| formula | space group | system | functional | remark | result |
|---|---|---|---|---|---|
| NiSi | Pnma, no. 62 | B(i) defect, most favorable position, B surrounded by 4 Si and 6 Ni atoms, supplied by B2H6 decomposition with H2 evolution | PBEsol on rescaled r2SCAN geometries | not checked against measurements | solution energy without ZPE correction 2.02 eV; solution energy E_sol with r²SCAN ZPE 1.67 eV |
| C2* on Mo(111) | - | - | RPBE//rev-vdW-DF2 | the same calculation in rev-vdW-DF2 missed its lab check | energy of formation from CH4(g) and H2(g) 2.21 eV |
| reaction [La(H2O)9]³⁺ + H2PO4⁻ ⇌ [La(H2PO4)(H2O)8]²⁺ + H2O in aqueous solution | - | ligand, in any protonation state: phosphate | ωB97M-V/C-PCM//B3LYP-D4 with no outer waters | the same calculation in ωB97M-V/SMD missed its lab check | log K for binding at 25 °C 9.2 |
| one Pt atom on free-standing graphene with a Stone-Wales defect | - | - | r2SCAN+rVV10 | not checked against measurements; assumes that the spin changes freely | through-plane migration barrier across the sheet from the landing site 4.08 eV |
| CuAu-I ordered As2GaIn | - | As(Ga) defect, In and Ga in alternate (001) planes (the real alloy is mostly random), charge +2, atom: In with 4 As at 2.61 to 2.68 Å, 4.2 Å from the defect | r²SCAN | - | ground-state partial charge on indium from Bader analysis 0.70 e; change in In Bader charge relative to the perfect crystal -0.01 e |
| polar orthorhombic HfO2 (space group 29) with cation-site Sm at 6.25% and compensating O vacancies on 1.56% of the O sublattice | - | σ = 0, Hf30Sm2O63 SQS (one configuration), monodomain, direction 1 = longest axis, direction 3 = +P defined from the fluorite structure | r²SCAN | not checked against measurements | piezoelectric coefficient d33 -1.9 pm/V; piezoelectric coefficient d31 -3.5 pm/V; piezoelectric coefficient d32 -2.0 pm/V; piezoelectric coefficient d15 -3.8 pm/V; piezoelectric coefficient d24 6.5 pm/V; substrate-clamped piezoelectric response d33,f along c -3.51 pm/V |
| (-121) twin boundary of monoclinic ZrO2 | - | - | GGA-PBEsol | not checked against measurements; a lower structure may exist | W_sep 1.68 J/m2 |
| Al3Sc | Pm-3m, no. 221 | free-standing 0.94 nm thick (111) film, [10-1] transport, 4 ML slab, 300 K | PBEsol on rescaled r2SCAN geometries | not checked against measurements | G_ball/W 6.23 G₀/nm; area-normalized ballistic conductance 0.513 ×10¹⁵ S/m²; conductance per unit cross section relative to bulk in the ballistic limit 0.890; relative conductivity σ/σ_bulk (constant-τ approximation, same τ for both) 0.435 |